Computed values

ωB97M-V/SMD//B3LYP-D4 predicts that the transition state in the aqueous cleavage of the Ge-O bond of Ge(SiH3)3-OH (a cluster model of SiGe) by H2O2 (keeping its O-O bond) (3 further explicit waters, etchant at 1 mol/L, direct path with no adduct; at this point: Ge-O forms, Ge-O breaks and 4 H transfers) has a Ge-O Wiberg bond order (bond to the leaving group) of 0.49, an IAO net charge q(Ge) of the central atom of 0.32 e, a leaving O atom charge (IAO) of -0.90 e and a Ge-O Wiberg bond order (forming bond) of 0.30.
ωB97M-V//r²SCAN+rVV10 gives the etch step *Ga + *PH2 + HBr(g) → *Ga-Br + PH3(g) (HBr turning PH2 into PH3; once the site has reacted with 2 HBr) on unpassivated GaP(110) surface (cell area 1.25 nm²) (remark: not checked against measurements) an adsorption energy of the unreacted molecule (negative = exothermic) of -0.43 eV, an energy change of reaction, separated reactants to products after desorption of 0.49 eV, a reaction energy from the separated reactants to the separated products, at the best site found of -0.96 eV and an energy of the adsorbed product state with respect to the separated reactants of -0.52 eV.
DFT-r2SCAN predicts that a substitutional As impurity at the Al site (As_Al) in alpha-Al2O3 (space group R-3c) (overall spin moment 0 μB when the defect charge is 0, 1 μB when it is -1) has an offset ΔQ of the potential energy curve minima for charge states 0 and -1 of 4.70 amu^½ Å and a maximum atomic displacement between charge states 0 and -1 of 0.51 Å.
DFT-HSE06 gives Se on O's site in tetragonal BaTiO3 (space group P4mm) (on the 1b site with 2 Ti neighbours at a mean 2.05 Å) (remark: the perfect host is probably unstable at 0 K) a minimum Se–O interatomic distance in charge state +4 of 1.75 Å, an off-center distance of the Se dopant, charge state +4 of 0.97 Å, a minimum Se–O interatomic distance in charge state +2 of 1.85 Å, an off-center distance of the Se dopant, charge state +2 of 0.16 Å, a minimum Se–Ti interatomic distance in charge state 0 of 2.35 Å and an off-center distance of the Se dopant, charge state 0 of 0.09 Å.
LAK on r²SCAN geometries predicts that an O atom (bonded to 4 In; 3.99 Å from the defect) at interstitial H (charge +1; as a hydroxyl; nearest metals Zn at 2.2 Å, In at 2.6 Å, In at 2.7 Å, In at 2.7 Å and In at 2.9 Å) in a-InZnO (In:Zn = 1:1) (remark: such values missed their lab check; a learned potential made the glass) has a C_Q(¹⁷O) of 2.62 MHz.
r²SCAN+rVV10 gives an m-HfO2 (-101) slab in vacuum (P21/c, 8 cation layers) (HCl adsorbed on both faces, 3 per 35 Å² on each) (remark: not checked against measurements; some molecules are loosely bound and turn easily; sensitive to the arrangement of H) an ionisation potential shift relative to the clean slab (measured from the bulk valence band maximum, averaged over the two faces) of 1.75 eV.
RPBE on r²SCAN geometries predicts that a substitutional Pd impurity at the W site (Pd_W) in WSi2 (space group I4/mmm) (remark: not checked against measurements; may not be converged with the cell's size) has a solution energy of Pd relative to bulk Pd and bulk W of 1.74 eV.
TASK gives near-interfacial O_i defect in an a-HfO2/a-InGa3Zn2O8 stack (0.1 Å into amorphous HfO2 from interface 2, bonded to 1 Hf + 2 O at charge +2 and to 2 Hf + 1 In at charge -2) (remark: one site in one model; a metastable level in HSE06; the glass itself may hold the carrier; not converged with the cell's size; the same calculation in HSE06 missed its lab check) a -1/-2 CTL referenced to the VBM of amorphous InGa3Zn2O8 of 0.63 eV.
rev-vdW-DF2//r²SCAN+rVV10 gives the reaction F(g) → F(surface) on F-adsorbed Ir(100) (θ = 0.9 F/nm², initially adsorbate-free surface) (cell area 1.18 nm²) (remark: r2SCAN+rVV10 missed its lab check) a mean energy change of the reaction on going from zero to this coverage of -3.87 eV.
ωB97X-D3(BJ) gives gaseous La(NEtMe)2(OH) (name: bis(ethylmethylamido)(hydroxo)lanthanum) a minimum center–ligand bond length r(La–N) of 2.301 Å, a largest La–N separation between centre and ligand of 2.324 Å, an interatomic distance d(La-O) of 2.200 Å, a ∠N–La–N of 113 degrees, a minimum N-La-O angle of 119 degrees and a widest N–La–O angle of 120 degrees.
BEEF-vdW on rev-vdW-DF2 geometries gives an ordered monolayer of the phosphonic acid C6H7O3P (R-PO(OH)2 → RPO3H* + ½ H2, R = phenyl) on pristine (110) face of RuAl (surface density 3.19 molecules per nm², 2 in each cell) (remark: not checked against measurements; r2SCAN+rVV10's magnetism here may be an artefact) a substrate work function before coating of 4.91 eV.
HISS gives the Zn-Be pair (Zn_Ga–Be_Ga) in GaN (overall spin moment 0 μB when the defect charge is 0, 1 μB when it is -1) (remark: one charge is never the lowest (negative U); a lower electronic state was found; one vibration describes it poorly; from an extrapolated curve; such values missed their lab check) a Huang–Rhys factor in charge state -1, starting from the geometry of charge state 0 of 74.
r²SCAN+rVV10 predicts that the reaction Si-Si + H2S → Si-SH + H-Si of one molecule with one Si-Si bond in hydrogenated a-SiC containing 42 atom % H (Si40C44H60 supercell) (at the first-order saddle point, one 2.47 Å Si–Si bond taken as typical, attacked Si bonded to 3 C and 1 Si, leaving Si to 3 C and 1 Si angled at 101°, 110°, 119° from the bond) (remark: the glass is a bond-switching model) has an imaginary frequency (rest of the glass fixed) of 695 cm^-1, an interatomic distance between the attacked and leaving silicon atoms of 2.85 Å, a distance between the attacked Si and the S of the molecule of 2.52 Å, an interatomic distance between the reacting molecule's S and the migrating H of 1.53 Å and a distance between the leaving Si and the transferred H of 1.84 Å.
r²SCAN with half a core hole predicts that an O atom (of a hydroxyl; neighbours Zn at 2.00 Å (which has 4 O), In at 2.26 Å (5 O), In at 2.40 Å (5 O); H at 0.983 Å; 0.98 Å from the defect) at interstitial H (charge +1; as a hydroxyl; nearest metals Zn at 2.6 Å, In at 2.7 Å, In at 3.0 Å, In at 3.0 Å and In at 3.0 Å) in amorphous In-Ga-Zn oxide (In:Ga:Zn = 2:1:1) (1 eV broadening, energy scale calibrated to ZnO's measured peak) (remark: not checked against measurements; a learned potential made the glass; includes a lasting rearrangement of the glass) has a peak absorption cross section at the oxygen K edge (1st peak out of 2) of 1.23 Mb and a σ_abs at O K-edge peak 2 of 2 of 0.54 Mb.
LAK on r²SCAN geometries gives an O atom (bonded to 1 In, 1 Ga and 1 Zn; 2.74 Å from the defect) at an O vacancy holding one H (charge +1; as H on metal; the missing O was bonded to 1 In, 1 Ga and 1 Zn; nearest metals Ga at 1.9 Å, In at 2.1 Å, Zn at 2.2 Å, Ga at 3.5 Å and Zn at 3.6 Å) in amorphous multicomponent oxide with In, Ga and Zn cations in a mole ratio of 1:4:1 (remark: such values missed their lab check; a learned potential made the glass) a C_Q(¹⁷O) of 4.48 MHz.
PBEsol on HSE06 geometries predicts that vanadium in an interstitial position in Ge (at the measured lattice, charge +1, spin 2, about Td symmetry, nucleus: Ge with 4 Ge at 2.44 to 2.45 Å, 6.19 Å from the atom with the most spin, mean of 12 alike) (remark: not a gapped ground state in this method; the isotropic part lacks core polarization) has an a_iso(⁷³Ge) of -2.39 MHz and a ⁷³Ge axial hyperfine parameter b (defined by A∥ = a + 2b) of -0.03 MHz.